Computed values

Calculations on RhMn2Hf3 in P4/mmm, No. 123 with r²SCAN yield a volume per atom of 16.1 Å³ per atom.
Calculations on Cd2GeBr6 in P-31m, No. 162 with r2SCAN+rVV10 yield a volume per atom of 28.9 Å³ per atom.
Calculations on KPuCl6 in C2/m with r2SCAN+rVV10 yield a volume per atom of 29.2 Å³ per atom.
Calculations on Ag3PdMg4 in P4/mmm, No. 123 with r²SCAN yield a volume per atom of 17.4 Å³ per atom.
With r²SCAN, we obtain for PtHfSc in Pnma, No. 62 a volume per atom of 20.5 Å³ per atom.
Calculations on Mo4Rh2Ir3 in C2/m with r²SCAN yield a volume per atom of 14.6 Å³ per atom.
With r²SCAN, we obtain for LaCeBeN3 in P21/m a volume per atom of 14.5 Å³ per atom.
With r²SCAN, we obtain for PdMoV2 in P4/nmm, No. 129 a volume per atom of 14.3 Å³ per atom.
Calculations on TaZr7 in Fm-3m, No. 225 with r²SCAN yield a volume per atom of 22.5 Å³ per atom.
With r²SCAN, we obtain for Ga2Mn2V3 in R-3m, No. 166 a volume per atom of 13.5 Å³ per atom.
With r2SCAN+rVV10, we obtain for Na3CeY3Se8 in R-3m a volume per atom of 26.9 Å³ per atom.
Calculations on ordered Mg0.5Zn0.5Pd in P4/mmm, No. 123 with r²SCAN yield a volume per atom of 14.7 Å³ per atom.
With r²SCAN, we obtain for Mn8WZr3 in P1, No. 1 a volume per atom of 15.8 Å³ per atom.
Calculations on GaBeFeV in F-43m, No. 216 with r²SCAN yield a volume per atom of 11.2 Å³ per atom.
Calculations on Mg5SrBr12 in C2/m, No. 12 with r2SCAN+rVV10 yield a volume per atom of 28.1 Å³ per atom.
Calculations on GaCd2Pt in P6_3/mmc, No. 194 with r²SCAN yield a volume per atom of 18.5 Å³ per atom.